First-principles data

## Ca2Ga5Ge (space group Cmcm)
r²SCAN results
volume per atom: 20.8 Å^3/atom

## TiWRh$_{6}$ (space group P4/mmm)
r²SCAN results
remark: metallic, and in good metals electrons carry most of the heat
B/G ratio: 1.67
longitudinal speed of sound: 6.35 km s⁻¹
v$_{t}$: 3.66 km s⁻¹
Debye velocity: 4.07 km s⁻¹
Debye temperature θ$_{D}$: 502 K
minimum lattice contribution to the thermal conductivity: 1.3 W/m-K

## KAgHg$_{2}$Cl$_{8}$ (space group P$\bar{1}$)
r2SCAN+rVV10 results
formation energy: -0.94 eV per atom

## Tl$_{3}$BSe$_{2}$S (space group P2$_{1}$/m)
r2SCAN+rVV10 results
mean net atomic charge of Tl from Bader analysis: 0.55 e
mean net atomic charge of B from Bader analysis: 1.22 e
mean net atomic charge of Se from Bader analysis: -0.85 e
mean net atomic charge of S from Bader analysis: -1.19 e

## PbLaO2(NO3) (space group Cm)
r2SCAN+rVV10 shifted to the HSE06 gap results
principal refractive index at 589 nm (26° from a): 1.95
index of refraction at 589 nm for light polarized 33° from the c-axis: 2.10
n (E ∥ b, λ = 589 nm): 2.13

## Mn$_{2}$AsTe (space group P$\bar{6}$m2)
r²SCAN results
N_3d(E$_{F}$) of Mn in states/(eV·Mn atom): 0.29
N_4s(E$_{F}$) of As in states/(eV·As atom): 0.010
N_4p(E$_{F}$) of As in states/(eV·As atom): 0.52
N_5s(E$_{F}$) of Te in states/(eV·Te atom): 0.009
N_5p(E$_{F}$) of Te in states/(eV·Te atom): 0.37

## SrZrRuO$_{6}$ (space group P$\bar{3}$1c)
r²SCAN results
ρλ figure of merit along the worst transport axis: 90.6 ×10⁻¹⁶ Ω m²
spin polarization of the current: 100 %

## La2Pd4AuGa3 (space group P-4m2)
r²SCAN results
volume-normalized absorption cross section of a small nanosphere in water (400–700 nm): 24 μm²/μm³
volume-normalized absorption cross section of a small nanosphere in water (700–1350 nm): 5.4 μm²/μm³

## Sr$_{2}$Rh$_{3}$PtBi$_{4}$ (space group P$\bar{4}$m2)
r2SCAN+rVV10 results
formation energy: -0.49 eV per atom

## NiRuIr$_{2}$ (space group Pmmm)
r²SCAN results
occupation n_3d per Ni atom: 8.8
occupied Ni 3d band centre relative to E$_{F}$: -1.99 eV
occupation n_4d per Ru atom: 7.2
occupied Ru 4d band centre relative to E$_{F}$: -3.47 eV
occupation n_5d per Ir atom: 7.9
occupied Ir 5d band centre relative to E$_{F}$: -3.77 eV

## YNbAl$_{4}$ (space group F$\bar{4}$3m)
r²SCAN results
real permittivity ε′ at 633 nm: 9.2
absorptive part ε$_{2}$ of the complex permittivity for 633 nm light: 29

## Li2EuHfF8 (space group I-4)
r²SCAN results
formation energy: -3.81 eV per atom

## Mg2AuInSe4 (space group I-42m)
r2SCAN+rVV10 results
ρ: 5.29 g/cm³

## Cs2TiBr6 (space group Fm-3m)
r2SCAN+rVV10 shifted to the HSE06 gap results
linear absorption coefficient (direct transitions, 589 nm): 0.00 per μm
ideal PCE at 0.5 μm absorber thickness (direct transitions only): 6.1 %

## PbReO$_{4}$F (space group C2/m)
r2SCAN+rVV10 results
formation energy: -1.87 eV per atom

## TaW$_{3}$ (space group R$\bar{3}$m)
r²SCAN results
average volume of tantalum atoms by Bader partitioning: 14.3 Å³
average volume of tungsten atoms by Bader partitioning: 17.0 Å³

## NiWO(PO4)2 (space group Pnma)
r2SCAN+U results
m*$_{h}$,b: 2.0 m_0
effective mass of holes in the a direction: 13 m_0
hole effective mass along c: 42 m_0

## CsYbCoS$_{3}$ (space group Cmcm)
r2SCAN+rVV10 results
electronic density of states at the Fermi level N(E$_{F}$): 0.51 per eV per atom

## Fr$_{3}$AmSb$_{2}$O$_{6}$ (space group P$\bar{3}$m1), 121Sb nuclear gamma resonance (NGR) spectrum
r²SCAN results
Sb isomer shift δ (vs. InSb): 0.41 mm/s
Sb quadrupole coupling constant: 12.22 mm/s
Sb-site V$_{zz}$: -27.9 ×10²¹ V/m²
η$_{Q}$(Sb): 0.00

## Y5InSi2 (space group I4/mcm)
r²SCAN results
interstitial electron count per f.u.: 0.08

## Hf2Ru5B2As (space group P4/mbm)
r²SCAN results
occupation n_4s per As atom: 1.5
occupied As 4s band centre relative to E$_{F}$: -12.72 eV
occupation n_4p per As atom: 3.4
occupied As 4p band centre relative to E$_{F}$: -5.16 eV

## PtAu$_{2}$Sn$_{2}$Ge$_{2}$ (space group C2/m)
r²SCAN results
Sn-site V$_{zz}$: 18.5 ×10²¹ V/m²
η$_{Q}$(Sn): 0.40
Ge-site V$_{zz}$: -6.46 ×10²¹ V/m²
η$_{Q}$(Ge): 0.57
magnitude of e²qQ/h at the Ge site: 30.6 MHz
frequency of the uppermost Ge NQR line: 4.97 MHz

## double perovskite Cs2NaBiBr6
r2SCAN+rVV10 results
formation energy: -1.56 eV per atom

## LaPt$_{2}$Al (space group P6$_{3}$/mmc)
r²SCAN results
plasma frequency ω$_{p}$: 4.64 eV
√⟨v_F²⟩: 6.04 ×10⁵ m/s
figure of merit ρ$_{0λ}$: 14.8 ×10⁻¹⁶ Ω m²
plasma frequency along the direction where it is lowest: 4.08 eV
largest intraband plasma frequency: 4.90 eV
ρ$_{0λ}$ along the best axis: 13.6 ×10⁻¹⁶ Ω m²